interstitial fluorine in amorphous indium zinc oxide (In:Zn = 2:1) (site where it relaxes to a fluoride ion in charge state -1, d(F–Zn) = 2.07, 2.49 Å, d(F–In) = 2.12 Å, EF = E_CBM, μ_F = ½E(F2)) was studied in HISS (remark: a learned potential made the glass; not checked against measurements; one site in one model; includes a lasting rearrangement of the glass), where its formation energy at charge -1 equals -3.69 eV.
SiHF/Ir(100) was studied in RPBE//rev-vdW-DF2 (remark: the same calculation in rev-vdW-DF2 missed its lab check), where its ΔE_form with HF, SiH4 and H2 gases as the energy reference equals -2.59 eV.
atomic O adsorbed on Rh(211) precovered with 2.8 CH2CHCH2 per nm² (1.07 nm² cell) was studied in rev-vdW-DF2 (remark: this method missed its lab check on clean surfaces; the layer rearranges into a higher form than its reference, and a lower one may exist), where its E_form using H2O gas and H2 gas as references equals 0.43 eV and its ΔΔE_ads vs. clean surface (positive = weaker binding) equals 0.33 eV.
Within rev-vdW-DF2, Al(Me-amd)(CH3) adsorbed on Ni2Al3(10-11) with Al termination (Me-amd: N,N'-dimethylacetamidinate) (remark: this method missed its lab check) is found to have a ΔE_form (ref. Al(s), CH4(g), NH3(g), H2(g)) of 1.79 eV.
H atom adsorbed on Ru(0001) at a H precoverage of 11.8 nm⁻² (simulation cell of 1.02 nm² in the surface plane) was studied in rev-vdW-DF2 (remark: this method missed its lab check on clean surfaces), where its H2(g)-referenced formation energy equals -0.52 eV and its ΔΔE_ads vs. clean surface (positive = weaker binding) equals 0.10 eV.
Within RPBE//rev-vdW-DF2, CH3C(C)NC(CH2)NC(CH2)CH2 adsorbed on Al/Cu-terminated η2-CuAl (001) (b < c < a axis convention) (remark: the same calculation in rev-vdW-DF2 missed its lab check) is found to have a ΔE_form with CH4, NH3 and H2 gases as the energy reference of 11.86 eV.
Within RPBE//rev-vdW-DF2, Hf(cyclo[CCHCHCHCH])(NH) adsorbed on Hf/N-terminated HfN(100) (remark: the same calculation in rev-vdW-DF2 missed its lab check) is found to have a ΔE_form (ref. Hf(s), CH4(g), NH3(g), H2(g)) of 5.04 eV.
La on Al's site near the interface of amorphous Al2O3 on amorphous InGaZnO4 (0.7 Å into the amorphous InGaZnO4 from interface 2, at a site bonded to 4 O, Fermi level at the VBM of amorphous InGaZnO4, against double hcp La and fcc Al) was studied in HISS (remark: one site in one model; includes a wider rearrangement of the stack; a hybrid's energy for a metal is a doubtful reference; not checked against measurements), where its formation energy of the defect with charge q = 0 equals 0.37 eV.